| Formula | Case | Theory | Remark | Energy relative to the initial state at s = 2.36 Å [meV per 5-atom cell] | Energy relative to the initial state at s = 2.72 Å [meV per 5-atom cell] | Energy relative to the initial state at s = 3.07 Å [meV per 5-atom cell] | Energy relative to the initial state at s = 3.43 Å [meV per 5-atom cell] | Energy relative to the initial state at s = 3.77 Å [meV per 5-atom cell] | Energy relative to the initial state at s = 4.1 Å [meV per 5-atom cell] |
|---|---|---|---|---|---|---|---|---|---|
| α-In$_{2}$Se$_{3}$-type monolayer of Al$_{2}$S$_{2}$Se (S-Al-S-Al-Se from the bottom) | the polar form is the one with its fourfold metal below, uniform polarization reversal at fixed lattice, starting with the fourfold metal below and sixfold above, s is the path length over all atoms | r2SCAN+rVV10 | not checked against measurements | 217.1 | 200.4 | 174.1 | 138.6 | 100.8 | 71.3 |